Simulation summary

Crystal; Space group; Functional; Result
V2Cr2Al; R-3m; r²SCAN + SOC; "orbital moments (spins along c, Cr) -0.007 μB; orbital moments (spins along a, Cr) -0.013 μB"
Ce2CrN3; Immm; r²SCAN + SOC; "orbital moments (spins along [−0.10 1 0], Ce) -0.032 μB; orbital moments (spins along [−0.10 1 0], Cr) -0.039 μB; orbital moments (spins along [1 0.08 0], Ce) -0.018 μB; orbital moments (spins along [1 0.08 0], Cr) -0.034 μB"
BiCu₂GdO₂S₂; P4mm; r²SCAN + SOC; "orbital moments (spins along c, Gd) 0.016 μB; orbital moments (spins along a, Gd) 0.018 μB"
MnCo2Ni8; C2/m; r²SCAN + SOC; "orbital moments (spins along b, Mn) 0.017 μB; orbital moments (spins along [1 0 0.28], Mn) 0.016 μB; orbital moments (spins along [1 0 0.28], Co) 0.084 μB"
CuGeMn₂Sn; Pmma; r²SCAN + SOC; "orbital moments (spins along b, Ge) -0.001 μB; orbital moments (spins along a, Ge) 0.003 μB"
BaMn2C2; I4/mmm; r²SCAN + SOC; orbital moments (spins along a, Mn) 0.004 μB
CCoRu₂Zr; P4/mmm; r²SCAN + SOC; "orbital moments (spins along c, Zr) -0.006 μB; orbital moments (spins along a, Co) 0.019 μB"
MnSe₄V₂; C2/m; r²SCAN + SOC; "orbital moments (spins along c, Mn) 0.018 μB; orbital moments (spins along c, V) -0.016 μB; orbital moments (spins along b, Mn) 0.015 μB"
C₁₀H₈ClMnN₃O₂; P-1; r²SCAN + SOC; "orbital moments (spins along [−0.41 1 0.37], Mn) 0.002 μB; orbital moments (spins along [0.52 −0.19 1], Mn) 0.002 μB"
Mo3CrB4; Amm2; r²SCAN + SOC; "orbital moments (spins along a, Cr) 0.006 μB; orbital moments (spins along c, Cr) 0.005 μB"
AlO₆RuSr₂; R-3m; r²SCAN + SOC; "orbital moments (spins along c, Ru) -0.012 μB; orbital moments (spins along a, Ru) -0.015 μB"
Sc2Fe5ZnB2; P4/mbm; r²SCAN + SOC; "orbital moments (spins along c, Sc) -0.009 μB; orbital moments (spins along c, B) -0.001 μB; orbital moments (spins along a, Sc) -0.012 μB; orbital moments (spins along a, B) -0.003 μB"